Simulation summary

DFT-r2SCAN gives TiTa<sub>2</sub>Nb<sub>6</sub> (space group C2/m) an average net Bader charge per Ti atom of 0.99 e, an average net Bader charge per Ta atom of -0.32 e and an average net Bader charge per Nb atom of -0.06 e.